crystal & space group & functional & electron density-of-states effective mass [m₀] & CB effective density of states at 300 K [per cm³] & energy separation between the two lowest conduction bands [eV] & hole effective mass [m₀] & DOS effective mass m*$_{DOS}$ (holes) [m₀] & effective density of states at the valence band edge at 300 K [per cm³] \\
\hline
lithium tantalate & Pnma, orthorhombic & r2SCAN & 1.3 & 3.7e+19 & 0.00 & 3.0 & 12 & 1e+21 \\
BiAs$_2$S$_4$ & P1, triclinic & r²SCAN+rVV10 & 2.4 & 9.2e+19 & 0.18 & 1.3 & 1.9 & 6.7e+19 \\